Calculated properties

r2SCAN predicts that BaPtP (space group P213) has a G-modulus of 33.2 GPa, a tensile modulus of 88.5 GPa, a ν of 0.33, a mass density of 8.51 g/cc, an incompressibility K of 87.7 GPa and an A_U of 0.40.

r2SCAN gives Sc2PtSi2 (space group P4/mbm) a G-modulus of 89.9 GPa, a tensile modulus of 223 GPa, a ν of 0.24, a mass density of 6.77 g/cc, an incompressibility K of 140 GPa and an A_U of 0.13.

r2SCAN predicts that ScZrCr4 (space group I-4m2) has a mean ε2 over 800–2500 nm (interband only, no Drude term) of 34.

r2SCAN gives CuAu3ZnGa (space group P21/m) an ε″ (interband, 0.5 eV) of 98, an ε″ (interband, 0.75 eV) of 75, an ε″ (interband, 1 eV) of 56, an ε″ (interband, 1.25 eV) of 34, an ε″ (interband, 1.5 eV) of 25 and an ε″ (interband, 2 eV) of 16.

r2SCAN+U predicts that La2Mn3Sb3O14 (space group C2/m) has a Curie-Weiss temperature θ_CW of -15 K.

r2SCAN gives manganese(II) iodate (space group P21) a magnetization M of 0.00 μB per atom.

r2SCAN predicts that Nb4SnB2P (space group P-6m2) has a λ at the reflectance dip of 410 nm and a dip reflectivity R_dip of 45 %.

r2SCAN gives CaAg2Au (space group Cmcm) a ρλ figure of merit along the worst transport axis of 27.3 ×10⁻¹⁶ Ω m².